Calculated properties

At the rev-vdW-DF2 level, kesterite-type Cu2ZnGeS4 (+3% biaxial strain in the (110) plane) shows a strain energy of 14.25 meV per atom and a ⟨σ∥⟩ (tension positive) of 3.836 GPa. According to MACE-MPA-0 (machine-learned potential), NbHfCN in I-4m2 has an isotropic shear modulus μ (Hill approximation) of 164.0 GPa, a Young's modulus E in the Hill approximation of 414.7 GPa, an elastic constant C11 of 602.2 GPa, an elastic constant C12 of 161.2 GPa, an elastic constant C13 of 141.6 GPa and an elastic constant C33 of 552.7 GPa. At the HSE06 level, InAgCu2Sn8 in I4/mmm shows a mean atomic volume of 25.3 Å³/atom. According to PBEsol, CaMgFe4O6 in C2/m (remark: doubtful: the cell and its end members may not have kept one structure) has an enthalpy of mixing ΔH_mix from the Immm end members MgFe2O3 and CaFe2O3 of 4.558 meV per atom. At the MACE-MPA-0 (machine-learned potential) level, LaAu2Zn2 in I4/mmm (+1% uniaxial strain along [001]) shows a strain energy of 0.197 meV per atom and a uniaxial normal stress (compression negative) of 0.307 GPa. At the LDA level, AgInZrSe3 in P21/m (remark: doubtful: it includes the strain energy of another functional's geometry) shows a formation energy per atom of -0.73 eV/atom. According to mBEEF, Ga3PSb2 in P3m1 has a computed electronic band gap of 0.00 eV. According to PBEsol, NbCoMo4 in Cmm2 (+2.4% biaxial strain in the (001) plane) has a lowest optical phonon frequency at Γ (imaginary shown as negative) of -59.72 cm⁻¹. According to SCAN+rVV10, SrPb2Se3 in P-3m1 has a hole eff. mass (directional harmonic avg.) of 0.259 m0. At the r2SCAN level, ordered Sn2.5Ge1.5C in Cm shows a crystallographic density Dx of 6.042 g/cc, an average nearest-neighbor distance of 2.338 Å, a lattice parameter along the a axis of 13.43 Å, a b lattice parameter of 3.999 Å, a lattice parameter c of 9.839 Å and a conventional unit cell angle β of 119.6 deg. According to PET-MAD-S 1.6 (machine-learned potential), Pd3Cu2Ge in Cmmm (-3% uniaxial strain along [010]) has a lowest optical phonon frequency at Γ (imaginary shown as negative) of 90.44 cm⁻¹. According to BLYP, CoMn3Ni4 in P4/mmm (+2.4% uniaxial strain along [110], other dimensions held) (remark: not the ground state) has a magnetic moment of 1.01 Bohr magnetons per atom.